Calculated properties

[DD-RSH-CAM with spin-orbit coupling] indium(I) chloride (R3): calculated band gap = 2.10 eV
[PBE] Sc2Fe (I4/mcm): volume = 18.9 Å³ per atom
[r2SCAN] WRu3Ga2 (P4/nmm): energy of formation = -0.32 eV per atom
[PBE] LiAl2B2 (P3m1): volume = 12.1 Å³ per atom
[r2SCAN] α-LiAlO2 (R-3m): net moment = 0.00 μB per atom
[HSE06] NaP2N3F2 (P3): net moment = 0.00 μB per atom
[r2SCAN] Gd2NiGe2 (C2/m): density = 8.53 g/cm³, energy above competing phases = -13 meV/atom, cohesive energy = 4.94 eV/atom, states at Fermi level = 0.49 per eV per atom
[r2SCAN] Mg(ClO4)(O2) (F222) (remark: the magnetic order is undecided): largest atomic moment = 0.33 μB, magnetisation = 0.13 T, lead of parallel spins over the best other order = 0.0 meV per magnetic atom
[r2SCAN] pyrochlore lanthanum cerate: energy of formation = -3.69 eV per atom
[r2SCAN] TiTa2CAs (Cmcm): volume = 14.2 Å³ per atom
[PBE] CaEuGd2O5 (Cmcm): energy of formation = -3.15 eV per atom
[r2SCAN+rVV10] Ba2PH (R-3m): density = 4.22 g/cm³, energy above competing phases = 68 meV/atom, cohesive energy = 3.57 eV/atom